ferroelectric orthorhombic HfO2, (Al_Hf–La_Hf) defect complex
functional: DFT-HSE06
remark: shallow levels aren't counted
lowest stable charge: -2 e

orthorhombic Ag2 As1 F5 O1 (Imm2, No. 44), (110) facet, outermost layer F, subsurface Ag, from the bulk band edges
functional: DFT-HSE06
electron affinity: 4.57 eV